DFT results

Compound & Method & Charge on the titanium centre in the product by Hirshfeld partitioning [e] & Charge on the silicon centre in the product by Hirshfeld partitioning [e] \\
\hline
gas-phase insertion pathway from TiCl$_{4}$ + SiCl$_{2}$ to Ti(SiCl$_{3}$)Cl$_{3}$ & ωB97X-D3(BJ) & 0.35 & 0.21 \\